Computed values

Calculations on a Ga atom (bonded to 4 O at 1.82 to 1.87 Å) (the highest in coupling of 3 such) in amorphous InGaZnO4 of low density (5.53 g/cm³) (defect-free, quenched sample 1) with HSE06 on r²SCAN geometries (remark: such values missed their lab check; a learned potential made the glass) yield a ⁷¹Ga quadrupolar coupling constant C_Q of 17.6 MHz.